Formula & Symmetry & System & Functional & Median energy of optical excitations [eV] \\
\hline
lead telluride (PbTe) & No. 194 & ε_[0001] = +1%, uniaxial & TASK & 3.357 \\